## Lu2NiIn2Sn4 (Cmmm, #65)
r2SCAN meta-GGA results
density: 8.84 g/cm³
energy above the lowest-energy combination of other phases: 20 meV per atom
cohesive energy of the solid: 3.85 eV atom⁻¹
electronic DOS g(E_F): 0.41 per eV per atom

## CoPdTiO6 (P312, #149)
r2SCAN+U results
density: 5.84 g/cm³

## Cu3TeS (Im-3, #204)
r2SCAN meta-GGA results
density: 6.53 g/cm³
energy above the lowest-energy combination of other phases: 229 meV per atom
cohesive energy of the solid: 3.33 eV atom⁻¹
electronic DOS g(E_F): 0.87 per eV per atom

## MnTa7Nb8S8 (P4mm, #99)
r2SCAN+rVV10 results
density: 9.56 g/cm³
energy above the lowest-energy combination of other phases: 51 meV per atom
cohesive energy of the solid: 6.61 eV atom⁻¹
electronic DOS g(E_F): 0.54 per eV per atom

## YGaMoO6 (P2_1, #4)
r2SCAN meta-GGA results
density: 5.42 g/cm³
energy above the lowest-energy combination of other phases: 59 meV per atom
cohesive energy of the solid: 5.91 eV atom⁻¹

## Ca3Ru (Cmmm)
r2SCAN meta-GGA results
density: 2.75 g/cm³
energy above the lowest-energy combination of other phases: 134 meV per atom
cohesive energy of the solid: 3.00 eV atom⁻¹
electronic DOS g(E_F): 0.63 per eV per atom

## CaNiIn2O5 (Cmcm, #63)
r2SCAN+U results
density: 5.81 g/cm³
energy above the lowest-energy combination of other phases: 225 meV per atom

## BiNb2O7 (P2_1/c, #14)
r2SCAN+rVV10 results
density: 6.26 g/cm³
energy above the lowest-energy combination of other phases: 39 meV per atom
cohesive energy of the solid: 6.01 eV atom⁻¹

## Y6TiF22 (P-1, #2)
r2SCAN+rVV10 results
density: 4.43 g/cm³
energy above the lowest-energy combination of other phases: 45 meV per atom
cohesive energy of the solid: 6.09 eV atom⁻¹

## ZnGaPO (P2_1, #4)
r2SCAN+rVV10 results
density: 4.74 g/cm³
energy above the lowest-energy combination of other phases: 64 meV per atom
cohesive energy of the solid: 3.83 eV atom⁻¹

## RaCdO2 (I4/mcm, #140)
r2SCAN meta-GGA results
density: 8.06 g/cm³
cohesive energy of the solid: 3.89 eV atom⁻¹

## nickel monophosphide (NiP) (P6_3/mmc, #194)
r2SCAN+rVV10 results
density: 6.10 g/cm³
cohesive energy of the solid: 4.67 eV atom⁻¹
electronic DOS g(E_F): 0.335 per eV per atom